Formula & Space group & System & Functional & Remark & Result \\
\hline
Si2N2O & Cmc21 & N on O's site next to a vacancy of O, in its lowest form at each charge & DFT (r2SCAN) & its two charges lie on unlike sites or axes; not checked against measurements & (0/+) donor level above the valence band 1.17 eV; ∂(ε(+1/0) − E$_{VBM}$)/∂P -85 meV/GPa; rate of change with pressure of E$_{C}$ − E$_{T}$ for the (+1/0) level 151 meV/GPa \\
hydroxylated β-Ga2O3(010), with 5.8 terminal OH and 5.8 bridging OH per nm² & - & Mo atom (bonded to 6 F, and to O of the surface) of intact adsorbed MoF6, coverage 0.73 per nm² & r2SCAN ΔSCF on r2SCAN+rVV10 geometries & not checked against measurements; at best metastable, as a reacted form is lower; a bond of the surface opens; less sure, as electrons probably drifted into a level that the hole pulls down; less sure for a transition metal in a compound & Mo 3d5/2 BE shift from Mo with 6 bonded F neighbors in MoF$_{6}$ vapor -3.71 eV; core-hole screening part of the Mo 3d5/2 CLS relative to Mo coordinated to 6 F in an isolated MoF$_{6}$ molecule -2.72 eV \\
Mo & Im-3m & cleavage through a sheet of Ge on Mo sites in the (100) plane, 2.52 Ge per nm² or 1 per 4 primitive cells of the plane, neutral cell, cut between atomic planes 1.58 Å apart, with Ge on the relaxed surface after cleaving & DFT (r2SCAN) & r2SCAN probably overstates the clean faces' magnetism & net Bader charge of germanium -0.59 e; shortest Ge-Mo interatomic distance 2.717 Å; height h_Ge above the highest host surface atom 0.15 Å \\
gallium antimonide & - & gallium on the antimony site, charge -2, atom: Sb with 4 Ga at 2.64 to 2.69 Å, 4.3 Å from the defect & PBEsol ΔSCF on r2SCAN geometries & such values missed their lab check, which had only other elements; one k-point can split like atoms by about 0.3 eV & ΔE$_{B}$(Sb 3d) relative to the perfect crystal -0.42 eV \\
nitrogen-vacancy–oxygen complex near the interface of HfO$_{2}$-capped GaN(0001) & - & at a depth of 1.5 Å in GaN, measured from interface 1 between its Ga face (0001) and HfO$_{2}$ & HISS & one site in one model; the defect moves or rebonds away from this site; includes a wider rearrangement of the stack; not checked against measurements & E$_{b}$(O) at constant q = +1 (vs. free O atom, E$_{b}$ > 0 means bound) 6.12 eV; O binding energy E$_{b}$ (free-atom reference, E$_{F}$ at the GaN VBM, positive = bound) 2.17 eV; binding energy with respect to free atomic oxygen for a mid-gap Fermi level in GaN (positive means favourable) 6.12 eV \\
hexagonal hafnium & No. 194 & manganese interstitial migration & optB86b-vdW on r2SCAN geometries & not checked against measurements & transition-state solution energy of Mn, highest saddle, vs. elemental bulk Mn 1.94 eV \\
a-InGaZnO (In:Ga:Zn = 2:3:1) & - & In atom (bonded to 6 O; 3.71 Å from the defect) at interstitial H (charge -1; as H on metal; nearest metals Ga at 1.7 Å, In at 1.9 Å, Ga at 2.8 Å, Ga at 3.0 Å and Ga at 3.0 Å) & LAK on r2SCAN geometries & such values missed their lab check, which had only other elements; a learned potential made the glass; usually not the lowest form at this charge & indium-115 quadrupolar coupling C_Q -167 MHz \\
trigonal divanadium nitride & No. 162 & F bound to the V vacancy, vacancy creation plus F insertion beside 3 V and 1 N, HF dissociating to supply F and give off H$_{2}$, removed V at the pure element's chemical potential & r2SCAN+rVV10 on rescaled r2SCAN geometries & not checked against measurements & heat of solution without zero-point correction 2.95 eV; dissolution energy with r2SCAN zero-point correction 2.89 eV \\
a-SiOₓ (x = 1.75, Si$_{40}$O$_{70}$ model) & - & one triplet O2 molecule, at one cell's bottleneck, in a ring of 8 Si and 8 O atoms, centred 2.3 Å from the nearest atom of the undisturbed glass, closest contact O to O 2.65 Å & r2SCAN on r2SCAN+rVV10 geometries & not checked against measurements; the glass is a bond-switching model; the search can miss sites where the gas takes an electron or reacts & permeation barrier (highest point on the lowest-barrier path through the glass, relative to the free gas) 0.30 eV; diffusion barrier (highest point on the lowest-barrier path through the glass, relative to the lowest-energy site) 0.42 eV \\
CH2OH adsorbed on Ru(0001) precovered with 1.3 dmbd per nm² & - & 1.59 nm² cell, dmbd: 2,3-dimethylbutadiene & r2SCAN+rVV10//rev-vdW-DF2 & the same calculation in rev-vdW-DF2 missed its lab check on clean surfaces; the clean surface's cell may differ in width & adsorption energy difference from the bare surface (positive if weaker) 0.18 eV \\
gaseous AlF3(NHMe2) & - & name: (dimethylamine)trifluoroaluminium & binary-encounter-Bethe (BEB) theory on G0W0 levels//ωB97X-D3(BJ) & not checked against measurements & total ionization cross section at an incident electron energy of 15 eV 0.267 Å²; total ionization cross section at an incident electron energy of 20 eV 2.68 Å²; total ionization cross section at an incident electron energy of 30 eV 7.08 Å²; total ionization cross section at an incident electron energy of 50 eV 11.5 Å²; total ionization cross section at an incident electron energy of 70 eV 13.0 Å²; total ionization cross section at an incident electron energy of 100 eV 13.4 Å² \\
m-zirconia & - & carbon interstitial defect, M$_{tot}$ = 1 μ_B at q = +3, M$_{tot}$ = 0 μ_B at q = +2, metastable state at q = +2 & HISS + one-dimensional multiphonon theory with HSE06 coupling & one charge is never the lowest (negative U); the host also self-traps holes; the repulsion is overstated; such values missed their lab check badly, and real capture can be far faster & direct non-radiative multiphonon capture cross-section for holes at room temperature, defect initially in charge state +2 3.2e-21 cm² \\
a-InGaZnO (In:Ga:Zn = 2:1:1) & - & O atom (bonded to 2 In, 1 Ga and 1 Zn; 2.83 Å from the defect) at an O vacancy (charge 0; the missing O was bonded to 1 In, 2 Ga and 1 Zn; nearest metals Ga at 1.6 Å, Ga at 1.6 Å, In at 2.2 Å, Zn at 2.4 Å and In at 3.7 Å) & DFT (r2SCAN) & not checked against measurements; a learned potential made the glass; with the core hole its sign may differ & initial-state oxygen 1s core-electron binding energy minus its mean value in the film without defects 0.07 eV; initial-state O 1s core-level binding energy shift relative to the same atom in the defect-free structure 0.03 eV \\
bare Au(111) & - & ordered monolayer of the amine C4H11N (R-NH2 → RNH2*, R = butyl), 4.58 molecules per nm², 1 per cell & rev-vdW-DF2 & this kind of calculation missed its lab check; such tilts were far too large; without the herringbone reconstruction & polar angle of the tail axis measured from the substrate normal 34 ° \\
supported Ag cluster (3 atoms) on clean TiO$_{2}$(110) in the rutile structure & - & non-reacted adsorption configuration & DFT-PBEsol & the same calculation in r2SCAN+rVV10 missed its lab check; depends on the slab's thickness & E$_{upright}$/heaped − E$_{flat}$ -0.23 eV \\
bixbyite In2O3 & Ia-3 & W on In's site next to a vacancy of In, charge +1, spin 1/2, on the In site with 6 O at a mean 2.18 Å and the In site with 6 O at a mean 2.19 Å, about C1 symmetry, nucleus: O with 4 In at 2.16 to 2.22 Å, 2.66 Å from the atom with the most spin & DD-PBE0 on HSE06 geometries & this charge is never the stable one & ¹⁷O A$_{iso}$ -6.58 MHz; anisotropic part b of the ¹⁷O hyperfine interaction (A∥ = a$_{iso}$ + 2b) -10.7 MHz; local spin population from Voronoi analysis 0.058 electrons \\
amorphous In-Ga-Zn oxide (In:Ga:Zn = 1:4:1) & - & O atom (bonded to 3 Ga; 3.71 Å from the defect) at an O vacancy holding one H (charge -1; as H on metal; the missing O was bonded to 1 In, 2 Ga and 1 Zn; nearest metals Zn at 2.1 Å, In at 2.2 Å, Ga at 2.2 Å, Ga at 2.8 Å and Zn at 3.1 Å) & HSE06 on r2SCAN geometries & such values missed their lab check; a learned potential made the glass; it may ionize in a larger cell; metals trap two of the electrons, and in HSE06 such forms are almost never as stable as charge +1 & NQCC C_Q for ¹⁷O 2.57 MHz \\
rhombohedral lanthanum aluminate & No. 167 & cobalt interstitial defect, dopant-favourable growth limit, μ_Co − μ_Co(elemental) = 0 eV & r2SCAN with HSE06 band edges & a lower state may be missing; the defect may not keep this charge in a larger cell; an unsure finite-size correction; not checked against measurements & defect formation energy ΔH$_{D}$,q (q = +4, E$_{F}$ = E$_{V}$) -1.04 eV \\
amorphous In-Ga-O with In:Ga = 1:5 & - & O atom (bonded to 3 Ga; 2.78 Å from the defect) at an O vacancy (charge 0; the missing O was bonded to 1 In and 2 Ga; nearest metals Ga at 1.4 Å, In at 1.7 Å, Ga at 2.6 Å, Ga at 3.5 Å and Ga at 3.5 Å) & LAK on r2SCAN geometries & such values missed their lab check; a learned potential made the glass; includes a lasting rearrangement of the glass & NQCC C_Q for ¹⁷O 4.36 MHz \\
the reaction Si3H8* → SiH3SiH2* + SiH3* on Ru/Si-terminated CsCl-type RuSi(110) precovered with 2.1 tmm per nm² & - & 0.97 nm² cell, tmm: trimethylenemethane & harmonic transition-state theory on r2SCAN+rVV10//rev-vdW-DF2 & the same calculation in rev-vdW-DF2 missed its lab check on clean surfaces' barriers; a bond is so stretched that an adsorbate may be little more than its pieces; the barrier may be far too high, as the path may not begin at the reactant's lowest pose; the layer rearranges into a higher form than its reference, and a lower one may exist & base-10 logarithm of the per-site reverse rate constant in s⁻¹ at 300 °C and unit coverages -10.5 \\
initially clean Rh(111) after adsorption of 12.1 O atoms per nm² & - & lateral cell area of 0.75 nm² & r2SCAN+rVV10 & a rebuilt layer, which a real surface needn't reach; from a provisional projection; r2SCAN+rVV10's magnetism here may be an artefact & avg. ICOHP (Rh–Rh back bonds, intact), before modification, surface Rh binding 2 added O -1.27 eV; mean ICOHP of the intact Rh–Rh back bonds after modification, for surface Rh bonded to 2 added O -1.06 eV \\
splitting of the silicon model compound Si(OH)$_{3}$-SiH$_{2}$SiH$_{3}$ at the Si-Si bond by the OH⁻ anion in water & - & microsolvated by 3 extra waters, 1 mol/L etchant, associative route & r2SCAN-D4/SMD//B3LYP-D4 & this method missed its lab check & relative Gibbs energy of the post-reaction complex (25 °C, separated reactants as zero) -111.1 kJ mol⁻¹ \\
zinc blende AlN co-doped with 16.7% Ga and 16.7% Gd on the cation sites & - & σ = 0, single SQS configuration, Al$_{32}$Ga$_{8}$Gd$_{8}$N$_{48}$ & HSE06 on r2SCAN+rVV10 geometries & this method missed its lab check; 4f levels left out & computed energy band gap (counting any defect levels) 3.95 eV \\
HBr-adsorbed β-Si$_{3}$N$_{4}$(10-10) (4.5 molecules/nm², initially bare) & - & lateral cell area of 1.32 nm² & r2SCAN+rVV10 & a rebuilt layer, which a real surface needn't reach & mean net atomic charge (Bader) of added Br with 1 Si neighbors -0.72 e; average Br–Si bond length of added Br bonded to 1 Si 2.255 Å \\